Computed values

crystal, system, theory, height h of O above the top atoms of the bare surface [Å], distance from the oxygen atom to its nearest silicon neighbor [Å], distance from the oxygen atom to its nearest cobalt neighbor [Å], distance between O and its nearest O neighbour in the adsorbed layer [Å], Bader charge on O [e]
subsurface interstitial O under the Co/Si-terminated CoSi(100) surface, "the most weakly bound atom of an adsorbed layer of 5.1 O atoms/nm² (4 per cell), with the others left on the surface, most stable site 2.15 to 4.3 Å deep", rev-vdW-DF2, -2.87, 1.74, 1.87, 4.66, -1.49